DFT results

Ti3TaSi4 in Pmmm
functional: PET-MAD-S 1.6 (machine-learned potential)
VRH shear modulus G: 62.26 GPa
Hill-averaged Young's modulus: 162.6 GPa
ν_VRH: 0.306
polycrystalline longitudinal elastic wave velocity vl: 6.016 km s⁻¹
polycrystalline transverse sound velocity: 3.183 km s⁻¹
elastic Debye temperature θD: 431.9 K

Rb2Cs2PCl in R-3m
functional: PBE+D3(BJ)
VRH shear modulus G: 4.87 GPa
Hill-averaged Young's modulus: 12.56 GPa
elastic stiffness coefficient c11: 19.69 GPa
elastic stiffness coefficient c12: 7.76 GPa
elastic stiffness coefficient c13: 6.63 GPa
elastic stiffness coefficient c33: 11.88 GPa